{"compound": "the gas-phase dissociative ionization e⁻ + RuCl3Br → RuCl3⁺ + Br + 2 e⁻", "method": "CCSD(T)//ωB97X-D3(BJ)", "remark": "not checked against measurements; some of this molecule's thresholds have a large triples correction; a ground state's spin is unsure", "thermodynamic threshold (T = 0 K) [eV]": 11.45}
{"compound": "chlorine-on-oxygen substitutional defect in amorphous indium-gallium-zinc oxide (In:Ga:Zn molar ratio of 2:2:1)", "system": "where the host O had bonds of 1.86 Å to Ga and 2.09 and 2.23 Å to In, Fermi level at the bottom of the conduction band, with respect to 1/2 Cl₂ and 1/2 O₂", "method": "HSE06 (relaxed in HSE06)", "remark": "a learned potential made the glass; not checked against measurements; one site in one model; the ion has left its site, so it's more like an interstitial near a neutral vacancy", "energy of formation for charge state -1 [eV]": 2.05}